First-principles data

With r2SCAN+rVV10, we obtain for HoErNCl3 in C2/m a mean electron mass of 1.40 electron masses. Calculations on Rh<sub>2</sub>In<sub>2</sub>Sn in #127 with DFT (r2SCAN) yield a states at Fermi level with spin-orbit coupling of 0.41 per eV per atom. With DFT (r2SCAN), we obtain for MgRuRhSb in #216 a mean Bader charge (Mg) of 1.62 e, a mean Bader charge (Ru) of -0.90 e, a mean Bader charge (Rh) of -0.99 e and a mean Bader charge (Sb) of 0.27 e. With r2SCAN+rVV10, we obtain for Cd4PoSe3 in Pmm2 a distance to the next valence band of 0.33 eV. Calculations on the 99Ru nuclear gamma resonance (NGR) spectrum of Ba<sub>2</sub>Ru<sub>2</sub>Si<sub>2</sub>C in #12 with DFT (r2SCAN) yield an isomer shift against Ru metal (Ru) of -0.05 mm/s, a quadrupole coupling (Ru) of 0.29 mm/s, a field gradient Vzz (Ru) of 3.74 ×10²¹ V/m² and a field gradient's asymmetry (Ru) of 0.88. Calculations on Fe<sub>6</sub>O<sub>7</sub>F<sub>5</sub> in #5 with r2SCAN+U yield a hole mass (along b) of 0.91 m_e, a hole mass (at 20° from the normal to the ab plane) of 2.3 m_e and a hole mass (at 9° from [10−1]) of 3.4 m_e. Calculations on Sr4Cu2Zn3 in C2/m with DFT (r2SCAN) yield a field gradient Vzz (Cu) of 3.92 ×10²¹ V/m², a field gradient's asymmetry (Cu) of 0.04, a quadrupole coupling size (Cu) of 20.8 MHz and a highest NQR line (Cu) of 10.4 MHz. Calculations on CaMgIn in #129 with DFT (r2SCAN) yield a states at the Fermi level per eV per atom of its element (Ca 3d) of 0.37, a states at the Fermi level per eV per atom of its element (In 5s) of 0.016 and a states at the Fermi level per eV per atom of its element (In 5p) of 0.97. Calculations on C<sub>10</sub>H<sub>7</sub>Br<sub>5</sub>O<sub>2</sub> in #9 with r2SCAN+rVV10 yield an electrons per atom (filled shells, Br 4p) of 4.9 and a band centre from the valence band top (filled shells, Br 4p) of -2.38 eV. Calculations on CaBiNiO5 in P21/c with r2SCAN+U yield a field gradient Vzz (Ca) of -4.21 ×10²¹ V/m², a field gradient's asymmetry (Ca) of 0.94, a quadrupole coupling size (Ca) of 4.15 MHz, a highest NQR line (Ca) of 0.804 MHz, a field gradient Vzz (Bi) of 22.9 ×10²¹ V/m² and a field gradient's asymmetry (Bi) of 0.83. Calculations on Ba<sub>2</sub>PtSi in #160 with r2SCAN+rVV10 yield a shear modulus of 6.5 GPa, a Young's modulus of 17.6 GPa, a Poisson ratio of 0.34, a density of 5.69 g/cm³, a hydrostatic bulk modulus of 17.4 GPa and a universal anisotropy index of 16. Calculations on Sc<sub>4</sub>BiSb<sub>2</sub>As in #10 with DFT (r2SCAN) yield an elastic constant (C44) of 56.0 GPa, an elastic constant (C55) of 55.9 GPa, an elastic constant (C66) of 43.4 GPa, an elastic constant (C15) of -16.8 GPa, an elastic constant (C25) of 16.8 GPa and an elastic constant (C35) of 0.4 GPa.